First-principles data

Calculations on orthorhombic Sn3CoMn2 in #65 with PBEsol yield an E_f of -0.06 eV/atom.